Calculated properties

Within ωB97M-V/SMD//B3LYP-D4, the first TS of the aqueous In(OH)₂(H₂O)-AsH₂ + HF reaction (In-As bond breaking, cluster model of InAs) (1 further explicit water, etchant at 1 mol/L, a path on which the metal first binds the new group; at this point: In-F forms and H transfer) is found to have a In-As Wiberg bond order (bond to the leaving group) of 1, an intrinsic atomic orbital charge on the central In of 1.32 e, an intrinsic atomic orbital charge on the leaving As of -0.10 e and a In-F Wiberg bond order (forming bond) of 0.11.
Within ωB97M-V/SMD//B3LYP-D4, the InAs model cluster In(OH)₂(H₂O)-AsH₂ at the third transition state of its indium–arsenic bond cleavage by HCl in aqueous medium (3 further explicit waters, etchant at 1 mol/L, its parts already together, a path on which the metal first binds the new group; at this point: In-As breaks) is found to have a In-As Wiberg bond order (bond to the leaving group) of 0.12 and an intrinsic atomic orbital charge on the leaving As of 0.14 e.